amorphous In-Zn-O with In:Zn = 1:1, Zn atom (bonded to 4 O at 1.92 to 2.07 Å), quenched, defect-free, sample ID 5
functional: r2SCAN with semicore states
remark: such values missed their lab check; a learned potential made the glass; the sign means little, as η is near 1
⁶⁷Zn quadrupolar coupling constant C_Q: -18.1 MHz

amorphous In-Zn-O with In:Zn = 1:5, Zn atom (bonded to 5 O at 2.00 to 2.10 Å), quenched, defect-free, sample ID 5
functional: LAK on r2SCAN geometries
remark: such values missed their lab check; a learned potential made the glass
⁶⁷Zn quadrupolar coupling constant C_Q: 7.2 MHz

amorphous Ga-Zn oxide (Ga:Zn = 1:2), Zn atom (with a share of the trapped electrons; neighbours O at 1.96, 2.01 and 2.16 Å; nearest metal Ga at 2.61 Å; 1.9 Å from the defect) at an O vacancy holding one H (charge -1; as H on metal; the missing O was bonded to 1 Ga and 3 Zn; nearest metals Ga at 1.7 Å, Zn at 1.9 Å, Zn at 2.1 Å, Zn at 2.3 Å and Ga at 3.5 Å)
functional: DFT (r2SCAN)
remark: such values missed their lab check; a learned potential made the glass; metals trap two of the electrons, and in HSE06 such forms are almost never as stable as charge +1
⁶⁷Zn quadrupolar coupling constant C_Q: 18.6 MHz
EFG asymmetry parameter η: 0.50

amorphous 2:1:2 indium-gallium-zinc oxide, Zn atom (bonded to 4 O; 2.40 Å from the defect) at interstitial H (charge -1; as a hydroxyl; nearest metals Zn at 2.3 Å, Zn at 2.4 Å, In at 2.4 Å, Zn at 2.5 Å and Ga at 3.3 Å)
functional: HSE06 on r2SCAN geometries
remark: such values missed their lab check; a learned potential made the glass; it may ionize in a larger cell; metals trap two of the electrons, and in HSE06 such forms are almost never as stable as charge +1
⁶⁷Zn quadrupolar coupling constant C_Q: -17.4 MHz